Task: estimate the revTPSS result for the (11-20) surface of LiBaBi (P63/mmc) (9.9 Å film).
Answer: E_vac − E_VBM 3.11 eV

Task: estimate the DFT-LDA result for SnSi₈C (112̄0) (R3m) (3.8 Å thick film).
Answer: E_vac − E_VBM 5.21 eV

Q: What does r2SCAN+SOC give for SnAgBaNaSe₄ (100) (I4̄) (3.7 Å thick film)?
A: The E_vac − E_VBM is 5.98 eV.

Q: What does HSE12s+SOC give for InTl₄Br₅ (100) (I4/m) (20.7 Å thick film)?
A: The E_vac − E_VBM is 5.59 eV.

Q: What does HSE06 hybrid DFT give for the (0001) surface of La3Co3Sb (P63/m) (4.2 Å film) (remark: doubtful)?
A: The E_vac − E_VBM is 2.79 eV.

Task: estimate the v2-sregTM result for the (001) surface of SrPo (Fm-3m) (10.1 Å film).
Answer: E_vac − E_VBM 4.48 eV

Q: What does SG4 give for a 2D sheet of BiSbSe₃ (Pmn2₁) (1-layer slab) (remark: doubtful)?
A: The E_vac − E_VBM is 5.12 eV.

Task: estimate the r2SCAN meta-GGA result for a (112̄0) slab of Bi₂Rb₃Cs₃ (ca. 10 Å thick).
Answer: E_vac − E_VBM 2.38 eV

Task: estimate the sX-LDA result for the (11-20) surface of AcTlSe2 (R-3m) (9.0 Å film).
Answer: E_vac − E_VBM 4.69 eV

Task: estimate the r2SCAN meta-GGA result for WSrBa₂O₆ (010) (C2/m) (9.0 Å thick film).
Answer: E_vac − E_VBM 5.30 eV

Task: estimate the r2SCAN meta-GGA result for ZnLiNaSe₂ (110) (C2/m) (3.8 Å thick film).
Answer: E_vac − E_VBM 5.43 eV

Q: What does DFT-LDA give for HfSiO₄ (110) (I4₁/amd) (9.3 Å thick film)?
A: The E_vac − E_VBM is 8.19 eV.

Q: What does HISS give for the (11-20) surface of K6AsBi (P-6m2) (11.9 Å film)?
A: The E_vac − E_VBM is 2.67 eV.

Task: estimate the HSE12 result for the (100) surface of AgCl (P42/mnm) (7.1 Å film).
Answer: E_vac − E_VBM 7.17 eV
In the lab, AgCl (Fm-3m) shows an ionisation energy of 7.55 eV (UPS).

Task: estimate the r2SCAN meta-GGA result for Zn₂TlCsSb₂ (112̄0) (P3̄m1) (9.0 Å thick film).
Answer: E_vac − E_VBM 3.74 eV

Task: estimate the GGA-PBEsol result for Zn₂BeS₃ (010) (Imm2) (16.5 Å thick film).
Answer: E_vac − E_VBM 6.00 eV

Q: What does HSE06+D3(BJ) give for a 2D sheet of PtTeSe₄ (C2/m) (3-layer slab)?
A: The E_vac − E_VBM is 5.42 eV.

Q: What does HSE06@PBE give for the (110) surface of low-cristobalite AlPO4 (C2221) (5.1 Å film)?
A: The E_vac − E_VBM is 9.77 eV.

Q: What does GGA-PBEsol give for Pb₂MgS₂Se (112̄0) (P3m1) (10.1 Å thick film)?
A: The E_vac − E_VBM is 4.54 eV.

Task: estimate the r2SCAN+D3(BJ) result for a 2D sheet of AlCdCl₄ (P1̄) (2-layer slab).
Answer: E_vac − E_VBM 6.58 eV

Q: What does mBEEF give for a neutral vacancy on the Se sublattice (VSe) (next to 3 In and 3 Sb) in a sheet of InSbSe₃ (supercell of 20 atoms)?
A: The E_vac − E_VBM is 5.48 eV.

Task: estimate the HSE12+SOC result for V₂BiYO₈ (100) (I4̄m2) (10.8 Å thick film).
Answer: E_vac − E_VBM 8.31 eV

Q: What does HISS give for InBr₂ (001) (Pnna) (5.2 Å thick film)?
A: The E_vac − E_VBM is 7.43 eV.

Q: What does MS-PBEl give for Na₂KCsTe₂ (112̄0) (P3̄m1) (10.7 Å thick film)?
A: The E_vac − E_VBM is 3.91 eV.

Task: estimate the r2SCAN meta-GGA result for SnCsSbBr₆ (112̄0) (P312) (11.2 Å thick film).
Answer: E_vac − E_VBM 6.48 eV

Task: estimate the AM05 result for the (001) surface of Na3NbSe4 (I-43m) (7.4 Å film).
Answer: E_vac − E_VBM 5.90 eV

Q: What does HSE06 hybrid DFT give for Bi₂MgSr₂ (110) (Cmc2₁) (9.4 Å thick film)?
A: The E_vac − E_VBM is 3.33 eV.

Q: What does WC give for CdTlBr₃ (001) (Pnma) (15.2 Å thick film)?
A: The E_vac − E_VBM is 6.21 eV.

Q: What does rSCAN give for MgCaS₂ (001) (Cmcm) (13.7 Å thick film)?
A: The E_vac − E_VBM is 5.41 eV.

Q: What does HISS give for Hg₂Cd₃S₄Te (100) (Imm2) (8.5 Å thick film)?
A: The E_vac − E_VBM is 6.08 eV.

Q: What does rev-vdW-DF2 give for a 2D sheet of Ge₆SnTe₈ (R3̄) (1-layer slab)?
A: The E_vac − E_VBM is 5.25 eV.

Q: What does HISS give for AlIn₂N₃ (112̄0) (P3̄m1) (9.4 Å thick film)?
A: The E_vac − E_VBM is 5.16 eV.